Calculated properties

Ti4N2O5 (space group I4cm)
functional: PBEsol
theoretical E$_g$ (direct): 1.427 eV